Computed values

Ti6V13Ga7 (R-3m); PBE; net magnetization 0.0 μ_B/atom
monoclinic Ba2SnRuO6 (C2/m); PBE; net magnetization 0.2 μ_B/atom
tetragonal Fe6CoPt (P4/mmm), -3.6% strain applied along the [110] axis; PBEsol; net magnetization 2.3 μ_B/atom
orthorhombic Ru7Co (Pmmm); PBE; net magnetization 0.1 μ_B/atom
orthorhombic Fe2PtPd (Pmm2); LDA; net magnetization 1.6 μ_B/atom
orthorhombic Y3Fe3Ga4Al4 (Immm); PBE; net magnetization 0.0 μ_B/atom
cubic MnZn3 (Pm-3m); PBE+D2 (remark: not the ground state); net magnetization 0.6 μ_B/atom
C15b ZrNi5, (111) biaxial strain, ε = -0.8%; PBE (remark: doubtful); net magnetization 0.1 μ_B/atom